Relaxed structures from a DFT study of these cases:
- bis(cyclopentadienyl)nickel adsorbed on a full inhibitor layer of (dimethylamino)trimethylsilane (bound by SiMe3(NMe2) → SiC5H14N* + ½ H2; 1.9 per nm²) on bare Ru(0001)
- the reaction NiCp2 → C10H9Ni* + H* (by C-H scission; NiCp2 = bis(cyclopentadienyl)nickel) at a full inhibitor layer of (dimethylamino)trimethylsilane (bound by SiMe3(NMe2) → SiC5H14N* + ½ H2; 1.9 per nm²) on bare Ru(0001)
- the reaction NiCp2 → Ni(C5H5)* + C5H5* (NiCp2 = bis(cyclopentadienyl)nickel) at a full inhibitor layer of (dimethylamino)trimethylsilane (bound by SiMe3(NMe2) → SiC5H14N* + ½ H2; 1.9 per nm²) on bare Ru(0001)
- the reaction [C5H14NSi]* + NiCp2 → C5H5* + [C5H14NSi]Ni(C5H5)* (NiCp2 = bis(cyclopentadienyl)nickel) at a full inhibitor layer of (dimethylamino)trimethylsilane (bound by SiMe3(NMe2) → SiC5H14N* + ½ H2; 1.9 per nm²) on bare Ru(0001)
- bis(cyclopentadienyl)nickel adsorbed on a full inhibitor layer of (dimethylamino)trimethylsilane (bound by SiMe3(NMe2) → SiC5H14N* + ½ H2; 1.9 per nm²), less one molecule per cell, on bare Ru(0001)
- the reaction NiCp2 → C10H9Ni* + H* (by C-H scission; NiCp2 = bis(cyclopentadienyl)nickel) at a full inhibitor layer of (dimethylamino)trimethylsilane (bound by SiMe3(NMe2) → SiC5H14N* + ½ H2; 1.9 per nm²), less one molecule per cell, on bare Ru(0001)

They can include metastable forms and reference structures, such as a clean host or a free molecule. Learned potentials proposed many of the starting structures, and made any amorphous part.

A slab (C25H52N3NiRu100Si3), relaxed in r2SCAN+rVV10 with the first 50 atoms held:
184
Lattice="13.485 0 0 -6.7425 11.6784 0 0 0 30" pbc="T T F"
Ru 0 1.557 6
Ru 2.697 1.557 6
Ru 5.394 1.557 6
Ru 8.091 1.557 6
Ru 10.788 1.557 6
Ru -1.349 3.893 6
Ru 1.348 3.893 6
Ru 4.045 3.893 6
Ru 6.742 3.893 6
Ru 9.439 3.893 6
Ru -2.697 6.229 6
Ru 0 6.229 6
Ru 2.697 6.229 6
Ru 5.394 6.229 6
Ru 8.091 6.229 6
Ru -4.046 8.564 6
Ru -1.349 8.564 6
Ru 1.348 8.564 6
Ru 4.045 8.564 6
Ru 6.742 8.564 6
Ru -5.394 10.9 6
Ru -2.697 10.9 6
Ru 0 10.9 6
Ru 2.697 10.9 6
Ru 5.394 10.9 6
Ru 1.348 0.779 8.126
Ru 4.045 0.779 8.126
Ru 6.742 0.779 8.126
Ru 9.439 0.779 8.126
Ru 12.136 0.779 8.126
Ru 0 3.114 8.126
Ru 2.697 3.114 8.126
Ru 5.394 3.114 8.126
Ru 8.091 3.114 8.126
Ru 10.788 3.114 8.126
Ru -1.349 5.45 8.126
Ru 1.348 5.45 8.126
Ru 4.045 5.45 8.126
Ru 6.742 5.45 8.126
Ru 9.439 5.45 8.126
Ru -2.697 7.786 8.126
Ru 0 7.786 8.126
Ru 2.697 7.786 8.126
Ru 5.394 7.786 8.126
Ru 8.091 7.786 8.126
Ru -4.046 10.121 8.126
Ru -1.349 10.121 8.126
Ru 1.348 10.121 8.126
Ru 4.045 10.121 8.126
Ru 6.742 10.121 8.126
Ru 0.002 1.569 10.247
Ru 2.695 1.563 10.245
Ru 4.052 3.901 10.247
Ru 0.003 6.219 10.249
Ru -1.342 8.562 10.25
Ru 4.035 8.566 10.247
Ru 0.011 10.891 10.248
Ru 5.399 1.563 10.254
Ru 8.091 1.562 10.251
Ru 10.783 1.554 10.251
Ru -1.335 3.89 10.257
Ru 1.344 3.889 10.258
Ru 6.74 3.904 10.257
Ru 9.443 3.892 10.253
Ru -2.694 6.222 10.254
Ru 2.696 6.228 10.257
Ru 5.4 6.225 10.261
Ru 8.079 6.226 10.251
Ru -4.057 8.555 10.252
Ru 1.347 8.571 10.262
Ru 6.738 8.561 10.25
Ru -5.397 10.914 10.252
Ru -2.683 10.894 10.25
Ru 2.688 10.891 10.258
Ru 5.386 10.901 10.256
Ru 1.347 0.745 12.326
Ru 4.063 0.8 12.278
Ru 6.733 0.818 12.28
Ru 9.461 0.796 12.291
Ru 12.104 0.753 12.278
Ru 2.733 3.128 12.305
Ru 5.398 3.094 12.289
Ru 8.1 3.088 12.294
Ru 10.762 3.123 12.294
Ru 9.477 5.433 12.279
Ru -1.368 5.453 12.29
Ru 1.374 5.465 12.292
Ru 4.014 5.462 12.291
Ru 0.004 7.746 12.311
Ru -2.684 7.758 12.28
Ru 2.704 7.757 12.29
Ru 5.364 7.804 12.309
Ru 8.123 7.794 12.332
Ru -4.045 10.124 12.276
Ru -1.377 10.137 12.328
Ru 4.057 10.133 12.291
Ru 6.72 10.125 12.283
Ru 0.003 3.1 12.393
Ru 6.753 5.446 12.399
Ru 1.34 10.133 12.399
C 1.315 0.275 14.412
C 8.512 7.94 14.432
C -1.766 10.332 14.422
H 3.038 3.483 14.525
H 0.23 7.27 14.473
H 4.86 7.907 14.467
H 9.044 0.424 14.709
H 7.273 0.586 14.743
N -0.054 2.974 14.668
H 11.311 3.038 14.669
H 7.801 3.548 14.692
N 6.833 5.428 14.699
H -4.006 7.501 14.723
H -2.652 9.763 14.745
N 1.253 10.263 14.693
H -6.274 11.311 14.705
H -4.509 11.446 14.748
H -1.923 11.377 14.733
H 12 1.399 14.767
H -4.967 8.987 14.777
H 5.459 3.843 14.887
H 0.986 4.807 14.919
H -0.782 4.937 14.891
H 8.896 4.932 14.887
H 4.715 5.451 14.872
H 2.386 8.489 14.943
H 3.33 9.988 14.921
C -1.357 2.437 15.101
C 1.375 11.67 15.118
C 0.059 4.329 15.246
C 7.913 4.537 15.164
C 5.573 4.876 15.234
Si 1.238 1.871 15.335
Si 7.139 7.108 15.331
C -0.24 7.756 15.35
C 5.519 8.035 15.347
C 2.397 9.531 15.272
Si -0.329 9.617 15.324
C 2.84 2.826 15.39
H -1.248 7.341 15.435
H 5.713 9.107 15.438
H 3.682 2.131 15.454
H 9.228 2.307 16.142
H 8.148 0.075 16.212
H 12.033 2.475 16.191
H 0.344 7.421 16.215
H 4.918 7.719 16.208
H 2.86 3.475 16.273
H 0.025 4.298 16.345
H 7.863 4.401 16.253
H 5.574 4.874 16.336
H 2.379 9.568 16.372
C 0.794 1.528 17.134
C 9.706 2.337 17.109
C -0.433 10.124 17.14
H -0.063 0.859 17.235
C 7.596 6.947 17.154
H 8.565 6.471 17.316
H -0.654 11.187 17.256
H 9.942 4.528 17.483
H 9.966 0.176 17.619
H 1.653 1.03 17.596
H 7.664 7.961 17.561
H -1.26 9.571 17.595
H 6.045 2.012 17.673
H 0.588 2.428 17.72
H 6.848 6.415 17.747
H 0.467 9.895 17.718
C 10.098 3.512 17.811
C 10.11 1.213 17.883
C 6.496 2.204 18.636
H 6.572 4.434 18.713
Ni 8.639 2.383 18.931
C 10.73 3.112 19.019
C 10.735 1.694 19.064
C 6.771 3.485 19.185
H 6.877 0.155 19.438
C 6.942 1.224 19.566
H 11.11 3.772 19.783
H 11.126 1.086 19.865
C 7.389 3.3 20.451
C 7.493 1.902 20.687
H 7.733 4.083 21.109
H 7.922 1.436 21.56

A slab (C25H52N3NiRu100Si3, net moment 2 μB), relaxed in r2SCAN+rVV10 with the first 50 atoms held:
184
Lattice="13.485 0 0 -6.7425 11.6784 0 0 0 30" pbc="T T F"
Ru 0 1.557 6
Ru 2.697 1.557 6
Ru 5.394 1.557 6
Ru 8.091 1.557 6
Ru 10.788 1.557 6
Ru -1.349 3.893 6
Ru 1.348 3.893 6
Ru 4.045 3.893 6
Ru 6.742 3.893 6
Ru 9.439 3.893 6
Ru -2.697 6.229 6
Ru 0 6.229 6
Ru 2.697 6.229 6
Ru 5.394 6.229 6
Ru 8.091 6.229 6
Ru -4.046 8.564 6
Ru -1.349 8.564 6
Ru 1.348 8.564 6
Ru 4.045 8.564 6
Ru 6.742 8.564 6
Ru -5.394 10.9 6
Ru -2.697 10.9 6
Ru 0 10.9 6
Ru 2.697 10.9 6
Ru 5.394 10.9 6
Ru 1.348 0.779 8.126
Ru 4.045 0.779 8.126
Ru 6.742 0.779 8.126
Ru 9.439 0.779 8.126
Ru 12.136 0.779 8.126
Ru 0 3.114 8.126
Ru 2.697 3.114 8.126
Ru 5.394 3.114 8.126
Ru 8.091 3.114 8.126
Ru 10.788 3.114 8.126
Ru -1.349 5.45 8.126
Ru 1.348 5.45 8.126
Ru 4.045 5.45 8.126
Ru 6.742 5.45 8.126
Ru 9.439 5.45 8.126
Ru -2.697 7.786 8.126
Ru 0 7.786 8.126
Ru 2.697 7.786 8.126
Ru 5.394 7.786 8.126
Ru 8.091 7.786 8.126
Ru -4.046 10.121 8.126
Ru -1.349 10.121 8.126
Ru 1.348 10.121 8.126
Ru 4.045 10.121 8.126
Ru 6.742 10.121 8.126
Ru 0.008 1.568 10.25
Ru 2.694 1.565 10.242
Ru 5.398 1.569 10.247
Ru 10.781 1.561 10.249
Ru 9.44 3.889 10.25
Ru -2.686 6.221 10.245
Ru -0.001 6.228 10.25
Ru 8.079 6.23 10.25
Ru -1.339 8.562 10.24
Ru 4.045 8.566 10.248
Ru 6.735 8.558 10.239
Ru 5.384 10.895 10.243
Ru 8.094 1.559 10.252
Ru -1.338 3.887 10.255
Ru 1.348 3.885 10.262
Ru 4.047 3.891 10.251
Ru 6.742 3.904 10.256
Ru 2.698 6.225 10.257
Ru 5.402 6.231 10.261
Ru -4.058 8.571 10.252
Ru 1.342 8.568 10.261
Ru -5.382 10.907 10.252
Ru -2.695 10.885 10.254
Ru 0.006 10.888 10.254
Ru 2.688 10.895 10.254
Ru 12.125 0.748 12.291
Ru 1.303 0.755 12.339
Ru 4.034 0.774 12.298
Ru 6.723 0.797 12.302
Ru 9.447 0.806 12.293
Ru 2.722 3.119 12.297
Ru 5.362 3.13 12.289
Ru 8.111 3.094 12.294
Ru 10.761 3.108 12.292
Ru 4.028 5.442 12.296
Ru -1.314 5.465 12.288
Ru 1.355 5.472 12.295
Ru 9.473 5.458 12.293
Ru -2.698 7.798 12.301
Ru -0.005 7.76 12.295
Ru 2.716 7.765 12.292
Ru 5.374 7.804 12.293
Ru 8.138 7.76 12.335
Ru -4.043 10.123 12.3
Ru 4.048 10.087 12.284
Ru 6.756 10.116 12.301
Ru -1.345 10.17 12.343
Ru 0.009 3.146 12.41
Ru 6.713 5.445 12.408
Ru 1.382 10.09 12.41
C 0.015 0.214 14.021
C 9.237 6.934 14.029
H 12.359 0.442 14.139
C -1.135 11.504 14.057
H 6.37 0.701 14.168
H 9.604 5.834 14.152
H 4.689 0.273 14.493
H -3.394 7.504 14.458
H 6.822 10.867 14.452
N 6.77 5.473 14.728
N 1.374 10.077 14.746
N 0.018 3.093 14.753
H 6.584 3.375 14.814
H 8.259 3.954 14.819
H -1.661 4.366 14.84
H 3.303 10.922 14.825
H 8.734 0.432 14.871
H 11.425 2.641 14.858
H 1.253 7.963 14.943
H 2.893 8.623 14.914
H 3.023 1.957 15.016
H 1.923 4.008 14.978
H 4.768 4.849 14.963
H 0.552 5.124 14.953
H 4.987 6.605 14.952
H -1.123 8.016 14.959
H 6.189 8.648 14.958
C -1.352 3.389 15.23
C 7.251 4.154 15.201
C 2.303 11.123 15.227
Si 0.58 1.447 15.292
C 0.894 4.145 15.312
C 5.418 5.666 15.301
Si 7.87 6.809 15.29
C 1.874 8.791 15.284
Si -0.332 10.377 15.303
H 2.707 0.381 15.733
C 2.389 1.431 15.734
C 6.913 8.351 15.721
C -1.202 8.784 15.733
H 7.638 9.168 15.818
H -2.266 9.016 15.853
H -1.394 3.418 16.327
H 7.254 4.101 16.296
H 2.359 11.132 16.324
H 0.854 4.143 16.414
H 5.449 5.649 16.4
H 1.899 8.809 16.385
H 2.551 1.831 16.738
H 5.016 2.308 16.704
H 6.405 8.232 16.682
H -0.834 8.384 16.682
H 6.961 0.631 16.808
H 12.102 0.882 16.762
H 9.34 5.426 16.792
C -0.313 1.049 16.902
C 8.655 6.267 16.914
C -0.229 11.32 16.931
H 0.113 0.129 17.317
H 9.233 7.107 17.312
H -1.241 11.47 17.321
H 3.116 4.066 17.416
C 5.022 2.92 17.593
H -0.189 1.833 17.655
H 7.912 5.994 17.669
H 0.34 10.783 17.696
C 4.015 3.847 17.971
H -3.744 11.513 18.41
H 6.927 2.337 18.601
C 6.034 2.943 18.589
C 4.402 4.44 19.201
C 3.157 0.36 19.339
H 1.334 1.634 19.507
Ni 4.171 2.284 19.474
C 5.65 3.881 19.583
H 3.839 5.174 19.755
C 2.28 1.315 19.916
H -1.605 11.27 20.02
C 4.285 0.23 20.191
H 6.201 4.115 20.481
C 2.865 1.776 21.124
C 4.105 1.105 21.294
H 2.445 2.511 21.793
H 4.793 1.244 22.113

A slab (C15H42N3Ru100Si3), relaxed in r2SCAN+rVV10 with the first 50 atoms held:
163
Lattice="13.485 0 0 -6.7425 11.6784 0 0 0 25" pbc="T T F"
Ru 0 1.557 6
Ru 2.697 1.557 6
Ru 5.394 1.557 6
Ru 8.091 1.557 6
Ru 10.788 1.557 6
Ru -1.349 3.893 6
Ru 1.348 3.893 6
Ru 4.045 3.893 6
Ru 6.742 3.893 6
Ru 9.439 3.893 6
Ru -2.697 6.229 6
Ru 0 6.229 6
Ru 2.697 6.229 6
Ru 5.394 6.229 6
Ru 8.091 6.229 6
Ru -4.046 8.564 6
Ru -1.349 8.564 6
Ru 1.348 8.564 6
Ru 4.045 8.564 6
Ru 6.742 8.564 6
Ru -5.394 10.9 6
Ru -2.697 10.9 6
Ru 0 10.9 6
Ru 2.697 10.9 6
Ru 5.394 10.9 6
Ru 1.348 0.779 8.126
Ru 4.045 0.779 8.126
Ru 6.742 0.779 8.126
Ru 9.439 0.779 8.126
Ru 12.136 0.779 8.126
Ru 0 3.114 8.126
Ru 2.697 3.114 8.126
Ru 5.394 3.114 8.126
Ru 8.091 3.114 8.126
Ru 10.788 3.114 8.126
Ru -1.349 5.45 8.126
Ru 1.348 5.45 8.126
Ru 4.045 5.45 8.126
Ru 6.742 5.45 8.126
Ru 9.439 5.45 8.126
Ru -2.697 7.786 8.126
Ru 0 7.786 8.126
Ru 2.697 7.786 8.126
Ru 5.394 7.786 8.126
Ru 8.091 7.786 8.126
Ru -4.046 10.121 8.126
Ru -1.349 10.121 8.126
Ru 1.348 10.121 8.126
Ru 4.045 10.121 8.126
Ru 6.742 10.121 8.126
Ru 2.695 1.565 10.24
Ru 5.397 1.569 10.246
Ru 4.047 3.892 10.249
Ru 9.44 3.889 10.25
Ru -2.687 6.22 10.246
Ru -1.338 8.56 10.239
Ru 4.045 8.567 10.249
Ru 6.734 8.559 10.239
Ru 5.384 10.896 10.244
Ru 0.008 1.568 10.25
Ru 8.095 1.558 10.25
Ru 10.783 1.56 10.251
Ru -1.338 3.887 10.255
Ru 1.348 3.885 10.261
Ru 6.742 3.903 10.255
Ru -0.001 6.228 10.25
Ru 2.697 6.226 10.257
Ru 5.402 6.231 10.261
Ru 8.078 6.23 10.252
Ru -4.059 8.57 10.252
Ru 1.342 8.569 10.261
Ru -5.382 10.908 10.252
Ru -2.696 10.885 10.253
Ru 0.006 10.888 10.252
Ru 2.688 10.895 10.254
Ru 12.128 0.749 12.295
Ru 1.305 0.755 12.338
Ru 4.036 0.77 12.299
Ru 6.724 0.799 12.299
Ru 9.448 0.806 12.293
Ru 2.722 3.119 12.294
Ru 5.361 3.129 12.286
Ru 8.112 3.092 12.293
Ru 10.761 3.108 12.293
Ru 4.026 5.443 12.294
Ru -1.316 5.465 12.288
Ru 1.355 5.472 12.293
Ru 9.47 5.457 12.297
Ru -2.694 7.799 12.297
Ru -0.005 7.761 12.295
Ru 2.716 7.767 12.292
Ru 5.373 7.804 12.293
Ru 8.137 7.757 12.338
Ru -4.045 10.12 12.3
Ru 4.049 10.088 12.286
Ru 6.757 10.114 12.299
Ru -1.346 10.169 12.341
Ru 0.01 3.148 12.41
Ru 6.707 5.439 12.408
Ru 1.38 10.093 12.41
C 0.04 0.236 14.033
C 9.204 6.92 14.041
C -1.15 11.515 14.041
H 12.387 0.465 14.152
H 6.361 0.707 14.159
H 9.578 5.822 14.158
H 4.676 0.291 14.476
H -3.433 7.494 14.474
H 6.851 10.892 14.466
N 6.729 5.456 14.749
N 1.353 10.093 14.75
N 0.032 3.115 14.753
H 6.518 3.361 14.834
H -1.654 4.376 14.847
H 3.278 10.949 14.836
H 8.702 0.452 14.877
H 11.444 2.648 14.875
H 8.197 3.92 14.865
H 1.93 4.052 14.945
H 0.545 5.152 14.94
H 4.946 6.596 14.944
H -1.136 8.024 14.949
H 1.238 7.98 14.949
H 2.876 8.644 14.926
H 6.157 8.632 14.944
H 3.056 1.985 14.981
H 4.722 4.843 14.956
C -1.336 3.403 15.239
C 7.187 4.134 15.229
C 2.276 11.144 15.235
Si 0.613 1.478 15.297
C 0.906 4.179 15.296
C 5.37 5.657 15.301
Si 7.834 6.793 15.297
C 1.855 8.81 15.292
Si -0.357 10.39 15.297
C 2.427 1.5 15.732
C 6.872 8.336 15.716
C -1.221 8.793 15.721
H 2.754 0.457 15.805
H -2.287 9.022 15.837
H 7.594 9.153 15.82
H -1.369 3.435 16.336
H 7.177 4.083 16.326
H 2.327 11.154 16.332
H 0.887 4.179 16.397
H 5.389 5.652 16.402
H 1.876 8.829 16.393
H 2.586 1.974 16.706
H 6.351 8.22 16.671
H -0.856 8.395 16.673
H 6.866 0.665 16.811
H 12.145 0.934 16.788
H 9.292 5.41 16.811
C -0.263 1.064 16.912
C 8.62 6.263 16.924
C -0.288 11.338 16.923
H 0.14 0.116 17.282
H 9.216 7.101 17.3
H -1.312 11.444 17.295
H -0.097 1.813 17.691
H 7.884 6.019 17.695
H 0.285 10.818 17.696

A slab (C15H42N3Ru100Si3), relaxed in r2SCAN+rVV10 with the first 50 atoms held:
163
Lattice="13.485 0 0 -6.7425 11.6784 0 0 0 25" pbc="T T F"
Ru 0 1.557 6
Ru 2.697 1.557 6
Ru 5.394 1.557 6
Ru 8.091 1.557 6
Ru 10.788 1.557 6
Ru -1.349 3.893 6
Ru 1.348 3.893 6
Ru 4.045 3.893 6
Ru 6.742 3.893 6
Ru 9.439 3.893 6
Ru -2.697 6.229 6
Ru 0 6.229 6
Ru 2.697 6.229 6
Ru 5.394 6.229 6
Ru 8.091 6.229 6
Ru -4.046 8.564 6
Ru -1.349 8.564 6
Ru 1.348 8.564 6
Ru 4.045 8.564 6
Ru 6.742 8.564 6
Ru -5.394 10.9 6
Ru -2.697 10.9 6
Ru 0 10.9 6
Ru 2.697 10.9 6
Ru 5.394 10.9 6
Ru 1.348 0.779 8.126
Ru 4.045 0.779 8.126
Ru 6.742 0.779 8.126
Ru 9.439 0.779 8.126
Ru 12.136 0.779 8.126
Ru 0 3.114 8.126
Ru 2.697 3.114 8.126
Ru 5.394 3.114 8.126
Ru 8.091 3.114 8.126
Ru 10.788 3.114 8.126
Ru -1.349 5.45 8.126
Ru 1.348 5.45 8.126
Ru 4.045 5.45 8.126
Ru 6.742 5.45 8.126
Ru 9.439 5.45 8.126
Ru -2.697 7.786 8.126
Ru 0 7.786 8.126
Ru 2.697 7.786 8.126
Ru 5.394 7.786 8.126
Ru 8.091 7.786 8.126
Ru -4.046 10.121 8.126
Ru -1.349 10.121 8.126
Ru 1.348 10.121 8.126
Ru 4.045 10.121 8.126
Ru 6.742 10.121 8.126
Ru 0.004 1.559 10.249
Ru 5.399 1.57 10.242
Ru 8.1 1.558 10.248
Ru -1.349 3.895 10.245
Ru 4.044 3.893 10.246
Ru -1.341 8.558 10.238
Ru 4.043 8.566 10.248
Ru 6.734 8.569 10.239
Ru -5.392 10.92 10.229
Ru 2.688 1.563 10.251
Ru 10.787 1.558 10.256
Ru 1.35 3.894 10.253
Ru 6.742 3.902 10.251
Ru 9.443 3.892 10.254
Ru -2.689 6.222 10.251
Ru 0.002 6.228 10.253
Ru 2.696 6.225 10.258
Ru 5.404 6.232 10.263
Ru 8.075 6.232 10.255
Ru -4.057 8.568 10.256
Ru 1.343 8.565 10.261
Ru -2.692 10.883 10.255
Ru 0.011 10.885 10.253
Ru 2.689 10.893 10.26
Ru 5.391 10.9 10.262
Ru 4.07 0.785 12.286
Ru 6.73 0.795 12.296
Ru 9.464 0.801 12.294
Ru 12.097 0.778 12.301
Ru -0.002 3.127 12.316
Ru 2.7 3.123 12.299
Ru 5.359 3.127 12.277
Ru 8.115 3.091 12.288
Ru 10.776 3.113 12.295
Ru -1.315 5.449 12.297
Ru 4.026 5.446 12.294
Ru 1.352 5.456 12.304
Ru 9.467 5.468 12.306
Ru 8.126 7.735 12.331
Ru -2.681 7.801 12.289
Ru -0.006 7.756 12.296
Ru 2.716 7.766 12.294
Ru 5.376 7.806 12.296
Ru -4.07 10.138 12.321
Ru 4.066 10.103 12.289
Ru 6.753 10.136 12.32
Ru -1.327 10.163 12.332
Ru 1.357 0.774 12.361
Ru 6.709 5.417 12.409
Ru 1.378 10.088 12.406
C -1.144 11.497 14.033
C 9.098 6.922 14.089
C -5.322 11.145 14.066
H 6.363 0.686 14.163
H 9.533 5.854 14.194
H -4.43 10.439 14.253
H 7.254 10.493 14.28
H 4.671 0.271 14.445
H -0.391 2.94 14.36
H -3.576 7.53 14.534
H 11.92 0.741 14.582
H 6.796 3.172 14.741
N 6.736 5.281 14.726
N 1.343 10.065 14.741
H 8.393 3.941 14.805
H 5.822 8.348 14.829
H 3.268 10.911 14.83
H 8.701 0.421 14.878
H 4.829 4.404 14.938
H 4.819 6.171 14.949
H 1.22 7.948 14.937
H -1.163 7.997 14.929
H 2.861 8.609 14.91
H 3.08 2.35 14.965
C 7.36 4.013 15.163
C 2.269 11.11 15.231
C 5.367 5.291 15.288
Si 7.69 6.713 15.297
C 1.841 8.777 15.277
Si -0.367 10.36 15.29
C -0.079 2.833 15.442
Si 1.469 0.536 15.645
H 0.865 3.359 15.561
C 6.522 8.122 15.64
C 12.235 0.772 15.659
C -1.248 8.769 15.699
N 0.003 1.458 15.832
C 2.898 1.72 15.841
H -2.313 9.006 15.803
H 7.119 9.02 15.809
H -0.867 3.359 15.996
H 5.548 11.415 16.005
H 3.824 1.186 16.07
H 11.424 1.284 16.192
H 7.353 3.925 16.258
H 2.32 11.115 16.328
H 5.393 5.273 16.388
H 1.865 8.794 16.378
H 5.958 7.921 16.557
H 2.682 2.363 16.701
H -0.899 8.366 16.654
H 6.853 0.622 16.826
H 9.216 5.531 16.91
C -0.286 11.287 16.927
C 8.44 6.298 16.972
H -4.418 10.279 16.976
C -5.181 11.051 17.12
H 7.359 10.546 17.327
H -1.302 11.368 17.328
H 8.908 7.204 17.371
H 7.694 5.973 17.703
H 0.312 10.761 17.677
H -4.915 11.622 18.013

A slab (C25H52N3NiRu100Si3, net moment 1 μB), relaxed in r2SCAN+rVV10 with the first 50 atoms held:
184
Lattice="13.485 0 0 -6.7425 11.6784 0 0 0 30" pbc="T T F"
Ru 0 1.557 6
Ru 2.697 1.557 6
Ru 5.394 1.557 6
Ru 8.091 1.557 6
Ru 10.788 1.557 6
Ru -1.349 3.893 6
Ru 1.348 3.893 6
Ru 4.045 3.893 6
Ru 6.742 3.893 6
Ru 9.439 3.893 6
Ru -2.697 6.229 6
Ru 0 6.229 6
Ru 2.697 6.229 6
Ru 5.394 6.229 6
Ru 8.091 6.229 6
Ru -4.046 8.564 6
Ru -1.349 8.564 6
Ru 1.348 8.564 6
Ru 4.045 8.564 6
Ru 6.742 8.564 6
Ru -5.394 10.9 6
Ru -2.697 10.9 6
Ru 0 10.9 6
Ru 2.697 10.9 6
Ru 5.394 10.9 6
Ru 1.348 0.779 8.126
Ru 4.045 0.779 8.126
Ru 6.742 0.779 8.126
Ru 9.439 0.779 8.126
Ru 12.136 0.779 8.126
Ru 0 3.114 8.126
Ru 2.697 3.114 8.126
Ru 5.394 3.114 8.126
Ru 8.091 3.114 8.126
Ru 10.788 3.114 8.126
Ru -1.349 5.45 8.126
Ru 1.348 5.45 8.126
Ru 4.045 5.45 8.126
Ru 6.742 5.45 8.126
Ru 9.439 5.45 8.126
Ru -2.697 7.786 8.126
Ru 0 7.786 8.126
Ru 2.697 7.786 8.126
Ru 5.394 7.786 8.126
Ru 8.091 7.786 8.126
Ru -4.046 10.121 8.126
Ru -1.349 10.121 8.126
Ru 1.348 10.121 8.126
Ru 4.045 10.121 8.126
Ru 6.742 10.121 8.126
Ru 2.692 1.552 10.249
Ru 5.407 1.554 10.248
Ru -1.347 3.889 10.236
Ru 1.352 3.887 10.23
Ru 4.051 3.891 10.242
Ru -2.684 6.217 10.248
Ru 0.002 6.235 10.226
Ru -4.063 8.567 10.249
Ru 4.048 8.563 10.249
Ru 6.736 8.57 10.228
Ru -5.393 10.917 10.218
Ru -2.689 10.9 10.247
Ru 2.688 10.895 10.247
Ru 8.084 1.544 10.26
Ru 0.008 1.556 10.256
Ru 10.789 1.558 10.258
Ru 6.741 3.898 10.251
Ru 9.441 3.891 10.254
Ru 2.691 6.224 10.26
Ru 5.408 6.23 10.263
Ru 8.071 6.228 10.254
Ru -1.34 8.577 10.258
Ru 1.35 8.574 10.266
Ru 0.007 10.892 10.27
Ru 5.4 10.902 10.255
Ru 4.073 0.795 12.281
Ru 9.466 0.81 12.283
Ru 12.122 0.804 12.289
Ru 0.008 3.073 12.296
Ru 2.708 3.09 12.284
Ru 5.362 3.107 12.276
Ru 8.123 3.104 12.284
Ru 10.795 3.093 12.296
Ru -1.342 5.419 12.323
Ru 1.368 5.41 12.32
Ru 4.049 5.438 12.283
Ru 9.431 5.459 12.298
Ru 8.119 7.742 12.315
Ru -2.726 7.809 12.275
Ru 2.766 7.779 12.285
Ru 5.384 7.803 12.285
Ru -4.035 10.139 12.31
Ru -1.383 10.111 12.313
Ru 4.073 10.103 12.278
Ru 6.758 10.137 12.313
Ru 1.363 0.778 12.379
Ru 6.747 0.786 12.373
Ru 6.703 5.439 12.415
Ru 0.006 7.741 12.4
Ru 1.429 10.118 12.456
H -0.023 9.282 13.296
C 0.052 6.416 13.975
C -5.32 11.054 14.014
C 9.043 7.007 14.103
H 9.418 5.927 14.218
H -4.451 10.291 14.165
H 7.236 10.428 14.235
C 6.916 0.947 14.514
C -1.134 5.715 14.48
C 1.215 5.688 14.494
H -3.623 7.615 14.538
H 3.902 10.453 14.565
H 9.734 0.301 14.712
N 6.661 5.437 14.735
H 2.153 6.181 14.725
H -2.032 6.26 14.741
H 12.438 0.348 14.843
H 7.77 1.592 14.759
H 6.684 3.351 14.813
H 2.835 8.367 14.819
H 5.727 8.465 14.79
H -1.846 10.171 14.814
N 1.806 10.202 14.754
H 6.025 1.461 14.893
H 8.295 4.078 14.883
H 4.746 4.569 14.901
H 4.746 6.342 14.884
H 4.035 0.798 15
H 3.101 2.286 15.067
C 3.04 10.939 15.058
C 7.259 4.178 15.222
H 1.1 8.251 15.174
C -0.687 4.59 15.322
C 0.733 4.58 15.335
C 5.276 5.463 15.254
Si 7.615 6.867 15.304
C 1.987 8.857 15.326
Si 0.387 11.084 15.482
C 3.272 1.335 15.578
H 1.343 3.735 15.625
H -1.327 3.76 15.594
C 6.412 8.256 15.619
H -0.919 8.924 15.633
C -1.131 9.995 15.628
Si 1.741 0.275 15.651
H 6.959 9.176 15.827
C 12.522 0.711 15.876
H 11.779 1.509 15.994
N 0.366 1.218 16.127
H 3.246 10.934 16.137
H 7.23 4.117 16.319
H 5.264 5.461 16.354
H 2.224 8.916 16.398
H 5.826 8.017 16.513
H 3.689 1.524 16.572
H -4.03 9.828 16.594
H -1.632 10.245 16.569
H 5.494 11.566 16.556
Ni -0.006 5.693 16.817
H 9.141 5.733 16.952
C 8.344 6.48 16.994
C -4.649 10.646 16.976
H 8.427 0.561 17.305
C 0.879 11.504 17.255
C 0.461 1.846 17.435
H 8.778 7.402 17.394
H -5.565 10.21 17.382
H -0.227 2.696 17.498
H 1.469 2.234 17.602
H 6.75 0.268 17.749
H 7.593 6.143 17.714
H 0.165 8.389 17.717
H -4.11 11.095 17.815
H 1.176 10.636 17.85
H -2.17 7.113 18.084
C 0.052 7.376 18.074
H 0.221 1.154 18.259
C -1.189 6.702 18.267
C 1.108 6.495 18.442
H 2.163 6.72 18.423
C -0.898 5.393 18.735
C 0.518 5.265 18.842
H -1.621 4.625 18.961
H 1.048 4.383 19.165
